Calculated properties

DLPNO-CCSD(T)/CBS//B3LYP-D4 plus ωB97M-V/SMD solvation with no outer waters and a literature proton hydration energy predicts that the aqueous equilibrium C2H4O2S ⇌ C2H3O2S⁻ + H⁺ (ligand, in any protonation state: thioglycolate) (remark: the same calculation in ωB97M-V/SMD missed its lab check; the method's mean absolute error on like measurements is 3.2 log units) has a pKa at 25 °C of 7.2.

ωB97M-V//ωB97X-D3(BJ) predicts that the gas-phase dissociation AlMe2(OtBu) → AlMe2 + OtBu (remark: not checked against measurements) has a bond dissociation energy at 0 K of 5.15 eV.

CCSD(T)//ωB97X-D3(BJ) predicts that the ligand redistribution SiHCl3(g) + Si2H6(g) → SiH2Cl2(g) + SiH3SiH2Cl(g) (remark: not checked against measurements) has an activation enthalpy at 298 K (from separated reactants, singlet path) of 189.5 kJ/mol.

LAK on r2SCAN geometries predicts that a Zn atom (bonded to 4 O; 2.33 Å from the defect) at interstitial H (charge -1; as H on metal; nearest metals Zn at 1.6 Å, In at 2.0 Å, Zn at 2.3 Å, Zn at 2.8 Å and In at 3.3 Å) in amorphous indium zinc oxide with an atomic In:Zn ratio of 1:2 (remark: such values missed their lab check; a learned potential made the glass; usually not the lowest form at this charge) has a quadrupole coupling C_Q of ⁶⁷Zn of -16.2 MHz.

r2SCAN+rVV10 predicts that Pt adatom on free-standing 1H-MoS2 monolayer with a Mo monovacancy (remark: not checked against measurements; leaving the opening costs more) has a barrier to pass through the sheet from its deepest site of 0.85 eV.

PBE0-D3(BJ) gives gaseous SiBr4 a Si-Br distance of 2.19 Å.

r2SCAN ΔSCF on r2SCAN+rVV10 geometries predicts that a surface Al atom (bonded to 4 O, and to O of the adsorbate; 1.6 Å below the adsorbate-free surface's top heavy atom) beside intact adsorbed Hf(OMe)4 on amorphous Al2O3 with 7.2 OH per nm² (coverage 0.90 per nm²) (remark: its lab check passed, but had no case like this; one small patch, and a learned potential made the glass; the surface is metastable, as it has a lower form; partly dissociated, with a bond stretched by over 18%; its calibration, in a metal, may not carry over; a bond of the surface opens) has a core-level Al 2p3/2 binding energy (from the vacuum level of the adsorbate-free surface, calibrated to one measured line) of 79.60 eV.

RPBE ΔSCF on r2SCAN+rVV10 geometries gives an O atom (bonded to Re; one of 3 alike) of gaseous methyltrioxorhenium (ReO3Me) (one molecule in free space) (remark: its lab check passed, but lacked some of these elements) a core-level O 1s binding energy (from the vacuum level, calibrated to one measured line) of 538.12 eV and a core-level O 1s binding-energy shift (relative to O bonded to 2 H in gaseous H2O) of -1.78 eV.

r2SCAN gives an oxygen divacancy in β-Ga2O3 (O sites with 3 Ga ligands, mean bond length 1.91 Å, and 3 Ga ligands, mean bond length 1.87 Å, net spin moment 1 μB when the charge is +1 and 0 μB when it is 0, metastable geometry at charge 0) (remark: one charge is never the lowest (negative U); the host also self-traps holes; such barriers missed their lab check, and real ones can be far lower) a classical capture barrier from the configuration-coordinate curves (hole capture at charge 0) of 0.54 eV and a Marcus capture barrier (hole capture at charge 0) of 0.40 eV.

rev-vdW-DF2 on r2SCAN+rVV10 geometries gives Zr single atom on pristine 2D hexagonal bilayer SiO2, free-standing (remark: not checked against measurements; assumes that the spin changes freely) a barrier to pass through the sheet from its deepest site of 2.70 eV.

HSE06 ΔSCF on r2SCAN+rVV10 geometries gives an N atom (in C10H24MoN3; bonded to C and Mo; accepting an H bond from O; one of 2 alike) of the adsorbed product of the step O-H* + Mo(NtBu)2(NMe2)2 → O-Mo(NtBu)2(NMe2)* + HNMe2 on α-cristobalite SiO2 (101) with silanol number αOH = 4.9 nm⁻² (single silanols) (adsorbate coverage of 0.61 per nm²) (remark: not checked against measurements; the product may have lower forms) a core-level N 1s binding-energy shift (relative to N bonded to C and Mo in gaseous Mo(NtBu)2(NMe2)2) of 0.70 eV.

a collision-limit estimate on ωB97M(2)//PBE0-D3(BJ) with Lindemann falloff gives the gas-phase reaction Ta((CH3)3CN)(N(CH3)2)3 → Ta((CH3)3CN)(N(CH3)2)2 + N(CH3)2 (remark: not checked against measurements) a log10 of an upper bound on the rate constant in s⁻¹ (300 °C, in 100 Pa of N2) of -14.6.

rev-vdW-DF2//r2SCAN+rVV10 gives AlMe2Cl adsorbed on bare Ge(111), with adatoms and rest atoms (2×2) (coverage 0.60 per nm², intact) (remark: the same calculation in r2SCAN+rVV10 missed its lab check) an adsorption energy (against half a free [AlMe2Cl]2 molecule) of -0.32 eV.

transition-state theory on rev-vdW-DF2//r2SCAN+rVV10 predicts that the reaction Ru(dmbd)(CO)3 → Ru(CO)3* + dmbd* (Ru(dmbd)(CO)3 = tricarbonyl(2,3-dimethylbutadiene)ruthenium) at a full inhibitor layer of butylphosphonic acid (bound by BuPO3H2 → PC4H10O3* + ½ H2; 5.4 per nm²), less one molecule per cell, on clean (111) surface of copper (1.48 nm² periodic slab, gas held at 10 Pa) (remark: not checked against measurements; a surface atom is drawn up, over an unknown barrier; from a constrained structure, not a true saddle; the final products' energy is unknown; the inhibitors move aside, over an unknown barrier; the reference layer relaxed to a lower form; with estimated vibrations) has a log10 of the net rate per site in s⁻¹, ignoring competing reactions (150 °C) of -43.8, a log10 of the net rate per site in s⁻¹, ignoring competing reactions (250 °C) of -36.1 and a log10 of the net rate per site in s⁻¹, ignoring competing reactions (350 °C) of -30.9.

r2SCAN+rVV10//rev-vdW-DF2 gives the reaction Ru(acac)* + O* → Ru* + CH3C(O)2CHC(CH3)O* on Ru(0001) (acac: acetylacetonate) (remark: this method puts whole depositions too far uphill) a reaction energy (each species adsorbed separately) of 0.94 eV.

r2SCAN+rVV10 predicts that the reaction Zr(C2H5)3* + F* + Zn(C2H5)2(g) → Zr(C2H5)4* + ZnF(C2H5)(g) at a top Zr atom (originally bonded to 6 F) on ZrF4 (β polymorph), (100) surface (1.54 nm² supercell) (remark: not checked against measurements) has a reaction energy of the ligand's uptake of 2.75 eV.

harmonic transition-state theory on r2SCAN+rVV10//rev-vdW-DF2 gives the reaction Al(Me-amd)(CH3)* → Al(CH3)* + Me-amd* on Rh(111) (Me-amd: N,N'-dimethylacetamidinate) (remark: the same calculation in rev-vdW-DF2 missed its lab check on barriers; the slab's lower magnetic state isn't used) a log10 of the forward rate constant in s⁻¹ (200 °C) of 8.2, a log10 of the forward rate constant in s⁻¹ (300 °C) of 9.2, a log10 of the forward rate constant in s⁻¹ (400 °C) of 9.9 and a log10 of the backward rate constant in s⁻¹ (300 °C, per site at unit coverages) of 10.5.

r2SCAN ΔSCF on HSE06 geometries predicts that an As atom (bonded to 2 Ga at 2.48 Å and 2 In at 2.62 to 2.63 Å; 7.9 Å into the In0.5Ga0.5As from the interface) in a stack of Al2O3 film on a cation-terminated (001) In0.5Ga0.5As substrate (remark: atoms' shifts narrowly missed their lab check; one small model of the interface; the alloy is an ordered stand-in) has a core-level As 3d binding-energy shift (relative to the mean line inside the In0.5Ga0.5As) of 0.01 eV.

r2SCAN + spin-orbit coupling + Boltzmann transport with a constant mean free path gives Ni2CuSn [Fm-3m] (cell and coordinates from the r²SCAN meta-GGA) (remark: not checked against measurements; the lattice has imaginary phonons at 295 K in one or more functionals) a transverse orbital magnetoresistance Δρ/ρ (averaged over three axes, with field times mean free path at 100 T nm) of 0.56 %, a transverse orbital magnetoresistance Δρ/ρ (averaged over three axes, with field times mean free path at 1000 T nm) of 16 %, a longitudinal orbital magnetoresistance Δρ/ρ (averaged over three axes, with field times mean free path at 100 T nm) of 0.14 % and a longitudinal orbital magnetoresistance Δρ/ρ (averaged over three axes, with field times mean free path at 1000 T nm) of 4.6 %.

r2SCAN+rVV10 predicts that the etch reaction 1/2 Cr2O3(s) + 3 Hacac(g) → Cr(acac)3(g) + 1.5 H2O(g) of Cr2O3 bulk [R-3c] has an overall reaction energy per atom removed of -0.36 eV.

r2SCAN predicts that diffusion of interstitial Ni in HfO2 [Pca2_1] (path: the lowest for long-range travel along one line, charge +2) (remark: the supercell may bias an open shell's anisotropy; a doubtful electronic state; not checked against measurements) has a migration barrier at a hydrostatic volume change of -1.5% of 2.303 eV, a migration barrier at a hydrostatic volume change of +1.5% of 2.312 eV, a migration barrier at +2% biaxial strain in the (001) plane of 2.371 eV, a migration barrier at -1% strain under uniaxial stress along [100] of 2.312 eV and a migration barrier at +1% strain under uniaxial stress along [100] of 2.297 eV.

transition-state theory on RPBE//r2SCAN+rVV10 gives the reaction SiCl2(g) + Cl* → SiCl3* (insertion in a surface bond) at a surface Si atom on Cl-terminated Si(001)-(2×1) under −3.0% biaxial strain (2.22 nm² supercell) (remark: not checked against measurements) a log10 of the rate of crossing the barrier in s⁻¹ (from the gas at 1 Torr, per free site, 400 °C) of -8.0, a log10 of the rate of crossing the barrier in s⁻¹ (from the gas at 1 Torr, per free site, 600 °C) of -5.9, a log10 of the rate of crossing the barrier in s⁻¹ (from the gas at 1 Torr, per free site, 800 °C) of -4.5 and a log10 of the rate of crossing the barrier in s⁻¹ (from the gas at 1 Torr, per free site, 1000 °C) of -3.5.

PBE0-D3(BJ)//ωB97X-D3(BJ) gives the gas-phase dissociative ionization e⁻ + Mo(CNMe) → Mo⁺ + CNMe + 2 e⁻ (CNMe: methyl isocyanide) (remark: not checked against measurements; a ground state's spin is unsure) a thermochemical threshold energy at 0 K of 7.99 eV.

r2SCAN predicts that interstitial H in amorphous In-Ga-Zn oxide (In:Ga:Zn = 2:1:1) (171-atom sample no. 1) (remark: a learned potential made the glass; not checked against measurements) has a mean energy over all O sites, relative to the most stable form found (charge +1) of 0.74 eV and a standard deviation of the energy over all O sites (charge +1) of 0.35 eV.